- Pt2Sn2S7Se in Cm, -1.5% [100] uniaxial strain: r²SCAN+D3(BJ) electron band mass 0.50 m_e
- GeInSbSe4 in I-4m2, cell parameters taken from GeBiSbSe4: DFT (PBEsol) mean NN distance 2.812 Å, average nearest-neighbor distance at the 6-coordinate In site 2.838 Å
- rutile manganese difluoride in P42/mnm, +1.2% isotropic strain within the (001) plane: PW91 (remark: not the ground state) lowest zone-centre optic mode frequency (negative when imaginary) -73.94 cm⁻¹
- W2GeSi3 in I41md: DFT-LDA (remark: doubtful) N(E) within ~0.4 eV of EF 0.156 states/eV per atom